| crystal | space group | functional | result |
|---|---|---|---|
| H<sub>4</sub>SY<sub>2</sub> | R-3m | LDA | lowest optical phonon at the zone centre (negative if imaginary) 120.4 cm⁻¹ |
| ScNb<sub>5</sub> intermetallic | Cmmm | HSE06 | density of states within about 0.2 eV of the Fermi level 1.166 states/eV per atom |